Calculated properties

Experimentally, unstrained Al4C3 (R-3m) has a band gap of 3.0 eV (approximate value). PBEsol gives rhombohedral Al4C3 in R-3m (+2.4% uniaxial strain along [0001], other dimensions held) a computed band gap of 1.19 eV.
GLLB-SC gives δ-HAlO2 in Pmn2_1 a computed band gap of 9.62 eV.
HSE06 predicts that antiperovskite potassium auride oxide has a computed band gap of 1.27 eV.
HSE06 predicts that GaAl2As3 in I-4m2 has a computed band gap of 2.08 eV.